| crystal | space group | theory | remark | formation energy [eV atom⁻¹] |
|---|---|---|---|---|
| EuAgBi | P6_3mc | r2SCAN | - | -0.71 |
| Sr6AsP3 | Cm | HSE06 | doubtful: it relaxed to a cell whose proportions differ from the given one's by over 8% | -1.17 |
| KMgBiBr6 | P312 | LDA | - | -1.50 |
| B19 MoRh | Pmma | r2SCAN | - | -0.19 |
| La4Pt4SbP3 | Imm2 | r2SCAN+SOC | doubtful: it includes the strain energy of another functional's geometry | -1.46 |
| MoNbO4 | P-421m | PBEsol | - | -2.30 |
| LuAs2O4Cl | P4/mmm | r2SCAN | - | -1.88 |
| Sn2C3Si3 | Cmm2 | r2SCAN | - | 0.69 |
| BeZnI3Br | P1 | MACE-MPA-0+D3(BJ) (machine-learned potential) | - | -0.93 |
| TiSiO4 | I-4 | LDA | doubtful: it includes the strain energy of another functional's geometry | -3.10 |
| BaMoF6 | R-3m | HSE06 | - | -3.20 |
| AgSO4 | P-1 | OFR2 | - | -0.91 |
| La2S2BrI | Pmm2 | r2SCAN+D3(BJ) | doubtful: it relaxed to a cell whose proportions differ from the given one's by over 8% | -2.42 |
| TiMoC2 | R3m | mBEEF | - | -0.53 |
| In3AlAs3Sb | Pmm2 | SCAN | doubtful: it includes the strain energy of another functional's geometry | -0.31 |
| Y2Ir2In | Immm | r2SCAN+D3(BJ) | - | -0.86 |